{"formula": "orthorhombic MgSiN2", "sg": "Pna2_1, orthorhombic", "case": "uniaxial strain ∥ [100]: +2%", "xc": "PBEsol", "V/N [Å³/atom]": 10.8}